DFT-r2SCAN predicts that RuGa2Sn [P42/mnm] has a magnetic moment per atom of 0.0 Bohr magnetons per atom. r2SCAN+rVV10 predicts that rhombohedral AgKO₃Te [R3c] has a magnetic moment per atom of 0.0 Bohr magnetons per atom. DFT-r2SCAN predicts that hexagonal LuTe [P6̄m2] has a magnetic moment per atom of 0.4 Bohr magnetons per atom. rev-vdW-DF2 predicts that rhombohedral GeILa [R3̄m] has a magnetic moment per atom of 0.0 Bohr magnetons per atom. r2SCAN+rVV10 gives triclinic H₃KSe₁₀Si₄ [P1̄] a magnetic moment per atom of 0.0 Bohr magnetons per atom. DFT-PBEsol gives LuAu2In [Fm-3m] a magnetic moment per atom of 0.0 Bohr magnetons per atom. DFT-r2SCAN predicts that L12 Al₃Hf [Pm3̄m] has a magnetic moment per atom of 0.0 Bohr magnetons per atom. DFT-PBEsol gives cubic Ir₄Sr₃Zn₄ [I4̄3m] a magnetic moment per atom of 0.0 Bohr magnetons per atom. DFT-r2SCAN gives Ba3Ir2H12 [P-3m1] a magnetic moment per atom of 0.0 Bohr magnetons per atom. DFT-PBE gives L12 Pd₃Y [Pm3̄m] a magnetic moment per atom of 0.0 Bohr magnetons per atom. r2SCAN+rVV10 gives orthorhombic Br₃GeLi [Pna2₁] a magnetic moment per atom of 0.0 Bohr magnetons per atom. DFT-r2SCAN predicts that rhombohedral C₂PWZr₂ [R3m] has a magnetic moment per atom of 0.0 Bohr magnetons per atom. DFT-r2SCAN gives tetragonal AgKS₂Zn [I4̄m2] a magnetic moment per atom of 0.0 Bohr magnetons per atom. r2SCAN+rVV10 predicts that monoclinic F₆LiP [P2₁/c] has a magnetic moment per atom of 0.0 Bohr magnetons per atom. DFT-r2SCAN predicts that tetragonal H₂IrTi₂ [I4/mmm] has a magnetic moment per atom of 0.0 Bohr magnetons per atom. DFT-r2SCAN gives hexagonal B₃MoRu [P6₃mc] a magnetic moment per atom of 0.0 Bohr magnetons per atom. DFT-r2SCAN predicts that tetragonal LaZn₁₁ [I4₁/amd] has a magnetic moment per atom of 0.0 Bohr magnetons per atom. r2SCAN+rVV10 predicts that CdI2-type Te₂Ti has a magnetic moment per atom of 0.0 Bohr magnetons per atom. r2SCAN+rVV10 gives Rb2Ge2Se5 [C2/c] a magnetic moment per atom of 0.0 Bohr magnetons per atom. DFT-r2SCAN predicts that cubic AlCsH₄ [F4̄3m] has a magnetic moment per atom of 0.0 Bohr magnetons per atom. DFT-r2SCAN predicts that monoclinic K₂O₆TiU [C2/m] has a magnetic moment per atom of 0.0 Bohr magnetons per atom. DFT-r2SCAN predicts that hexagonal CaP₃Pd₃Sr₂ [P6̄2m] has a magnetic moment per atom of 0.0 Bohr magnetons per atom. r2SCAN+rVV10 predicts that KNaH2 [I41/amd] has a magnetic moment per atom of 0.0 Bohr magnetons per atom. DFT-r2SCAN predicts that trigonal Be₃Cu₂Ru [P3̄m1] has a magnetic moment per atom of 0.0 Bohr magnetons per atom. DFT-r2SCAN gives 2H-Se₂W a magnetic moment per atom of 0.0 Bohr magnetons per atom. DFT-HSE06 gives PbBiHg2F7 [P1] a magnetic moment per atom of 0.0 Bohr magnetons per atom. DFT-r2SCAN gives tetragonal ClLi [P4₂/mnm] a magnetic moment per atom of 0.0 Bohr magnetons per atom. DFT-PBE predicts that cubic AgCa₂Ga [Fm3̄m] has a magnetic moment per atom of 0.0 Bohr magnetons per atom. DFT-PBEsol predicts that trigonal HHgSbSr [P3̄m1] has a magnetic moment per atom of 0.0 Bohr magnetons per atom. r2SCAN+rVV10 predicts that tetragonal In₂MgTe [P4/mmm] has a magnetic moment per atom of 0.0 Bohr magnetons per atom. r2SCAN+D4 predicts that monoclinic AsBiBr₂Zn [Pm] has a magnetic moment per atom of 0.0 Bohr magnetons per atom. DFT-r2SCAN gives monoclinic AgBi₂KS₄ [C2/m] a magnetic moment per atom of 0.0 Bohr magnetons per atom.